* tetragonal Ca4Zn2N2BiSb (space group #123), +1.5% shear strain between [001] and [110]: DFT (PBEsol) density of electronic states g(E) within roughly 0.2 eV on either side of the Fermi level 0.101 states/eV per atom, elastic strain energy 0.832 meV/atom, stress in shear 0.891 GPa
* orthorhombic Cu3Sr2O5 (space group #65): hybrid DFT (HSE06) volume per atom 13.2 A^3/atom